First-principles data

triclinic Al2 Ge1 Li6 O8 (space group P-1, no. 2), element: Li, temperature: 600, vacancies: 4; PET-MAD corrected by r2SCAN, by classical dynamics; base-10 logarithm of the lithium tracer diffusivity D* (or its upper bound) at 600 K and 4% vacancies on the Li sublattice, by MD using a DFT-corrected machine-learning potential -6.02 cm²/s; log₁₀ of the MD-simulated 600 K Li ionic conductivity σ (Li vacancy fraction 4%, DFT-corrected machine-learning potential, may be an upper limit) -0.61 S/cm; Arrhenius activation energy of lithium diffusivity with 4% of lithium sites unoccupied from MD simulations using a DFT-corrected machine-learning potential 0.30 eV